Computed values

Formula  System  Theory  Remark  Total electron-impact ionization cross section at the peak [Å²]  Electron kinetic energy at the ionisation cross-section peak (E$_{peak}$) [eV]
gaseous BMe3(NCMe)  name: (acetonitrile)trimethylboron  binary-encounter-Bethe (BEB) theory on Hartree-Fock orbitals with an ωB97M-V threshold  not checked against measurements  17.9  72